DFT results

LAK on r2SCAN geometries gives an O atom (bonded to 3 In and 1 Zn at 2.02 to 2.34 Å) in amorphous InGaZnO<sub>4</sub> (defect-free, melt-quenched sample 5) (remark: such values missed their lab check; a learned potential made the glass) a quadrupole coupling C_Q of ¹⁷O of 1.94 MHz. ωB97M-V//ωB97X-D3(BJ) predicts that the LaCl<sub>2</sub>(OH<sub>2</sub>) + Cl channel of gas-phase LaCl<sub>3</sub>(OH<sub>2</sub>) dissociation (remark: not checked against measurements) has a bond dissociation energy at 0 K of 5.59 eV. RPBE ΔSCF on r2SCAN+rVV10 geometries gives a Si atom (in SiH; bonded to H, and to O and 3 Ir of the surface; one of 2 alike) of reacted Si2H6 (split into HOSi (with O from the slab, on Ir), 4 × H (on Ir) and SiH (on Ir and O)) on O-covered Ir(111) (0.25 ML, fcc sites, 2×2) (adsorbate coverage of 0.98 per nm²) (remark: not checked against measurements; other products may be lower) a core-level Si 2p3/2 binding-energy shift (relative to Si bonded to 3 H and Si in gaseous Si2H6, after adding the adsorbate-free surface's work function) of -0.52 eV. RPBE//rev-vdW-DF2 predicts that SiCl<sub>2</sub>F<sub>2</sub>* → SiCl<sub>2</sub>F* + F* on the Si-terminated TaSi<sub>2</sub>(10-12) surface (remark: not checked against measurements) has a reaction energy (each species adsorbed separately) of -0.15 eV. r2SCAN+rVV10 predicts that the reaction Ga* + 3 F* + SiCl4(g) → Ga vacancy + GaF2Cl(g) + SiFCl3(g) at a top Ga atom (originally bonded to 5 F) on GaF3(01-12) at its fivefold site (2.01 nm² cell) (remark: this method missed its lab check on which materials etch) has an overall reaction energy per atom removed of 3.80 eV. harmonic transition-state theory on optB88-vdW//rev-vdW-DF2 predicts that breakdown of CH<sub>3</sub>NH<sub>2</sub> already adsorbed on molybdenum (321) into CH<sub>3</sub>* and NH<sub>2</sub>* (remark: the same calculation in rev-vdW-DF2 missed its lab check on barriers) has a log10 of the forward rate constant in s⁻¹ (200 °C) of 2.3, a log10 of the forward rate constant in s⁻¹ (300 °C) of 4.3, a log10 of the forward rate constant in s⁻¹ (400 °C) of 5.6, a log10 of the backward rate constant in s⁻¹ (300 °C, per site at unit coverages) of -11.9 and a log10 of the reaction probability per collision from the gas (300 °C) of -0.6. HISS predicts that N on O's site in amorphous In-Ga-Zn oxide (In:Ga:Zn = 5:1:6) (at an O site originally bonded to Zn at 1.97 Å, In at 2.05 Å, In at 2.12 Å, Zn at 2.33 Å) (remark: a learned potential made the glass; not checked against measurements, and a related check on crystals missed; a single hole may be bound too weakly; one site in one model) has a transition level below conduction band (+1/0) of 1.22 eV, a transition level below conduction band (0/-1) of 0.96 eV, a transition level above valence band (+1/0) of 1.81 eV and a transition level above valence band (0/-1) of 2.07 eV. ωB97M(2)//PBE0-D3(BJ) predicts that the gas-phase reaction Ni(CO)4 → Ni(CO)3 + CO (remark: this method missed its lab check) has a bond dissociation enthalpy at 298 K of 157.2 kJ/mol. transition-state theory on r2SCAN+rVV10 gives the reaction Si-O + HF → Si-F + H-O of one molecule with one Si-O bond in amorphous SiO<sub>2</sub> (low density) (one typical bond, r = 1.62 Å, θ(Si–O–Si) = 129°, nearest neighbors of attacked Si: 4 O, of leaving O: 2 Si) (remark: not checked against measurements; the glass is a bond-switching model; no tunnelling or back reaction) a log10 of the prefactor in s⁻¹ (including the zero-point term, 25 °C) of 12.7, a log10 of the rate constant in s⁻¹ (once the molecule is beside the bond, 400 °C) of 2.2, a log10 of the rate per bond in s⁻¹ (in equilibrium with the gas at 1 bar, 400 °C) of -1.0, a log10 of the prefactor in s⁻¹ (including the zero-point term, 400 °C) of 12.0, a log10 of the rate constant in s⁻¹ (once the molecule is beside the bond, 900 °C) of 6.1 and a log10 of the rate per bond in s⁻¹ (in equilibrium with the gas at 1 bar, 900 °C) of 1.8. HSE06 gives a rhenium-on-boron substitution in h-BN (remark: a charge may not be stable) a lowest stable charge of -2 e. r2SCAN gives the Σ = 17 [001](410) symmetrical tilt boundary in NaCl-type MgO a radius of the largest interstitial hole, to the nearest nucleus of 2.73 Å. r2SCAN+rVV10 predicts that Hf adatom on free-standing O-doped 1H-WS<sub>2</sub> monolayer (one upper-face S replaced by O) (at the highest point of the minimum-energy path through the sheet) has a shortest Hf-W distance of 2.54 Å and a deformation energy of the sheet of 8.58 eV.